Calculations on gaseous Ta(SH) (name: (sulfanyl)tantalum) with r²SCAN-D4//ωB97X-D3(BJ) (remark: the singlet is spin-contaminated, so the true gap is probably about twice this; a ground state's spin is unsure) yield an electronic energy of the singlet relative to the triplet of 0.29 eV.
Calculations on gaseous PtOBr2 (name: dibromooxoplatinum) with PBE0-D3(BJ)//ωB97X-D3(BJ) (remark: the singlet is spin-contaminated, so the true gap may differ much; a ground state's spin is unsure) yield an electronic energy of the singlet relative to the triplet of 0.08 eV.